Simulation summary

We ran HSE06+D3 on C2HgN2 in I-42d (+3% shear strain between [110] and [001]) and found that its m_e* is 1.34 m₀.